DFT results

| compound | symmetry | case | method | remark | result |
|---|---|---|---|---|---|
| rhombohedral intermetallic Nb$_2$FeAl$_3$ | R$\bar{3}$m | - | DFT (r2SCAN) | - | theoretical density 5.90 g/cm³; E$_{hull}$ (compound itself excluded from the hull) -31 meV atom⁻¹; E$_{coh}$ per atom 5.12 eV atom⁻¹; electronic DOS g(E$_F$) 0.44 per eV per atom |
| triclinic NiGa$_{16}$TiSn$_6$O$_{40}$ (021) | P1 | spin polarization neglected | DFT (r2SCAN) | may be polar | surface energy γ 1.07 J m-2 |
| Ca6Bi2S9 | C2/c | neutral S vacancy | DFT (r2SCAN) | - | vacancy-induced change in total magnetic moment 0.00 μ_B |
| tetragonal Hf$_2$TiGeO$_8$ | I$\bar{4}$ | - | r2SCAN+rVV10 | - | electron density-of-states effective mass 5.63 m0; hole density-of-states effective mass 4.13 m0; smallest vertical gap to the next band up among states near the conduction band edge 0.61 eV; lightest principal electron mass 1.98 m0; energy separation between the CBM and the opposite-spin conduction band edge 0.00 eV; CB to CB+1 separation ΔE at the CBM k-point 0.84 eV |
| triclinic rubidium gold tin telluride RbAuSn$_{15}$Te$_{15}$ | P1 | - | DFT (r2SCAN) | - | mean atomic volume 32.9 Å3/atom |
| LiTaB3 | P6/mmm | no spin | DFT (r2SCAN) | - | mean atomic volume 10.5 Å3/atom |
| rhombohedral nickel cobalt oxide Ni$_3$CoO$_4$ | R$\bar{3}$m | - | r2SCAN+U | - | theoretical density 6.69 g/cm³; E$_{hull}$ (compound itself excluded from the hull) 2 meV atom⁻¹ |
| trigonal Cd$_2$GeI$_6$ | P$\bar{3}$m1 | - | r2SCAN+D4 | - | magnetization M 0.00 μB per atom |
| triclinic copper scandium titanium oxide CuScTi$_{11}$O$_{24}$ | P$\bar{1}$ | - | r2SCAN+U | - | rigidity modulus 60 GPa; tensile modulus 162 GPa |
| cubic TlLaCu$_6$Al$_8$O$_{24}$ (110) | Pm$\bar{3}$ | - | DFT (r2SCAN) | may be polar | surface energy γ 1.50 J m-2 |
| orthorhombic RbKTa$_2$Te$_2$O$_{12}$ | Imm2 | neutral O vacancy | DFT (r2SCAN) | - | vacancy-induced change in total magnetic moment 0.00 μ_B |
| IrAu15Al32 | Im-3m | - | DFT (r2SCAN) | - | magnetization M 0.00 μB per atom |
| Ta7Rh24Pt9 | P-6m2 | - | DFT (r2SCAN) | the magnetic order is undecided | magnetization M 0.04 μB per atom |
| alpha-PtO$_2$ (0001) | P$\bar{3}$m1 | - | r2SCAN+rVV10 | - | ionization potential 7.22 eV |
| Mg3ScN3 | P63/mmc | - | DFT (r2SCAN) | - | rigidity modulus 94 GPa; tensile modulus 231 GPa |
| monoclinic K$_6$Li$_5$TlBa$_5$Zn$_6$GeF$_{36}$ | Cm | - | hybrid DFT (HSE06) | - | calculated band gap 5.17 eV |